r2SCAN+rVV10 gives rhombohedral BeGe₂Te in #160 a volume of 22.7 Å^3/atom.
DFT (PBE) gives trigonal F₆LiNaSi in #163 a formation energy from the elements of -3.11 eV/atom.
r2SCAN meta-GGA predicts that hexagonal As₃Na₂RbZn₃ in #182 has a net magnetization of 0.00 μ_B/atom.
DD-r2SCANH with spin-orbit coupling gives monoclinic Au₃CuS₂ in #15 a bandgap difference (lowest direct − fundamental, DD-r2SCANH) of 0.10 eV.